a shorted Ir(110)/t-ZrO₂(100) (P42/nmc)/Ir(110) capacitor (8 cation planes thick, clamped to the polar phase's lattice, pseudocubic indices, fourfold axis in the plane along the polar phase's long axis, fcc Ir strained to fit the film, abrupt single-domain model, at the wider of its two interfaces) was studied in r²SCAN+rVV10 (remark: not checked against measurements; the film reconstructed here), where its area-normalised count of contacts from film oxygen to electrode iridium equals 7.5 per nm², its minimum distance between O in the film and Ir in the electrode equals 1.99 Å, its ⟨d⟩ of O(film)–Ir(electrode) contacts equals 2.02 Å, its area-normalised count of contacts from film zirconium to electrode iridium equals 15.0 per nm², its minimum distance between Zr in the film and Ir in the electrode equals 2.84 Å and its ⟨d⟩ of Zr(film)–Ir(electrode) contacts equals 3.18 Å.